First-principles data

a Ca$_3$MgSe$_4$(110) slab (No. 123) was studied in DD-RSH-CAM, as a correction to r2SCAN+rVV10, where its E$_{vac}$ − E$_{VBM}$ (DD-RSH-CAM) equals 5.46 eV and its DD-RSH-CAM electron affinity equals 1.93 eV.